First-principles data

- CdHg3STe3 (Amm2), -0.8% biaxial strain in the (001) plane: HISS volume 31.9 Å³/atom
- Fe2Sb2O7 (#12): DFT-r2SCAN (remark: not the ground state) volume 14.0 Å³/atom